With r²SCAN, we obtain for NiTbGeH2 (P6_3/mmc) an electrical resistivity of a square nanowire 8 nm wide at room temperature (r2SCAN) of 21.5 uOhm cm.
With r²SCAN, we obtain for the rubidium cobalt arsenide RbCo2As2 (I4/mmm) an electrical resistivity of a square nanowire 8 nm wide at room temperature (r2SCAN) of 30.2 uOhm cm.
Calculations on Zr3C2N (P-3m1) with r²SCAN yield an electrical resistivity of a square nanowire 8 nm wide at room temperature (r2SCAN) of 28.0 uOhm cm.
With r²SCAN, we obtain for the scandium bismuth selenide Sc2BiSe (P6_3/mmc) an electrical resistivity of a square nanowire 8 nm wide at room temperature (r2SCAN) of 49.6 uOhm cm.